Calculated properties

Within r2SCAN+rVV10, a (010)-oriented surface of orthorhombic Hf1 Pt1 Si2 [Pmn21, no. 31] (film 17.1 angstroms in thickness) (remark: doubtful: it includes the strain energy of another functional's geometry) is found to have a surface energy of 2.12 J/m^2.
Within WC, the (010) surface of Pb3SSe2 [P21/m] (4.3 Å film) (remark: doubtful: it includes the strain energy of another functional's geometry) is found to have a surface energy of 0.30 J/m^2.
A (110)-oriented surface of tetragonal Al1 Co2 W1 [P4/mmm, no. 123] (film 9.6 angstroms in thickness) was studied in DFT (PBEsol), where its surface energy equals 3.04 J/m^2.
The (110) surface of Hf3Ti2N5 [I4/mmm] (8.8 Å film) was studied in r2SCAN meta-GGA, where its surface energy equals 1.59 J/m^2.
Within MACE-MPA-0 (machine-learned potential), a (010)-oriented surface of monoclinic Cu1 In1 Mg4 [C2/c, no. 15] (film 12.4 angstroms in thickness) is found to have a surface energy of 0.48 J/m^2.
A (110)-oriented surface of tetragonal Hf1 O4 Zr1 [I41/amd, no. 141] (film 7.1 angstroms in thickness) was studied in DFT-LDA (remark: doubtful: it includes the strain energy of another functional's geometry), where its surface energy equals 1.67 J/m^2.
A (110)-oriented surface of cubic As1 Rh1 S1 [P213, no. 198] (film 4.1 angstroms in thickness) was studied in SG4 (remark: doubtful: it includes the strain energy of another functional's geometry), where its surface energy equals 1.59 J/m^2.
Within WC, the (010) surface of CrZrTaC3 [Imm2] (6.7 Å film) (remark: doubtful: it includes the strain energy of another functional's geometry) is found to have a surface energy of 1.69 J/m^2.